DFT results

crystal  system  functional  E_vac − E_CBM [eV]  lab value
beta-silicon nitride(0001)  thickness t = 7.3 Å  PBE+D3(BJ)  3.81  Si3N4 (amorphous): electron affinity 2.1 eV